Computed values

H-terminated Ge(100)-(2×1) (one H per dimer atom), etch step F2(g) → 2 F (together on a further Ge), with the surface's Ge-Ge parted (the first reaction of F2 near the Ge-Ge dimer bond of (*Ge)2(*GeH)GeF), in-plane cell area of 1.28 nm²; RPBE//r²SCAN+rVV10 (remark: not checked against measurements); reaction energy (from the separated reactants to the product) -3.59 eV
Pd at the Ru(0001)/TiN(111) coincidence interface with N-terminated TiN, interfacial solute density of one atom per 1.01 nm², 16:13 surface cells in coincidence at 13.9°, TiN side strained by 0.3% and 0.3%; DFT (PBEsol) (remark: the same calculation in r2SCAN missed its lab check; an idealized interface, with no sites tried inside the TiN); Rice-Wang change in the work of separation per solute atom (negative if embrittling) (solute on the Ru fracture surface) -0.57 eV
nickel monosilicide (space group Pnma), randomly placed F atoms on Si sites, concentration 6% on the silicon sublattice, 3.1 per 100 sites overall; DFT (PBEsol) (remark: a cell changed shape, which a film might not allow); root-mean-square displacement of the atoms from their lattice sites 0.12 Å; largest principal strain against the perfect crystal at equal volume (in any cell, uncertain by up to 2 points) 4.1 %
a shorted capacitor of polar (Pca21) Hf0.5Zr0.5O2 (001) between Mo(110) electrodes, 8 cation planes thick, ordered alloy, bcc Mo strained to fit the film, abrupt single-domain model, polarization counted from cubic fluorite, with W in place of the metal of the electrode's first plane at its top interface, polarized away from the top interface; TASK on r²SCAN+rVV10 geometries (remark: not checked against measurements); shift of the top interface's electron barrier from the unmodified interface's -0.06 eV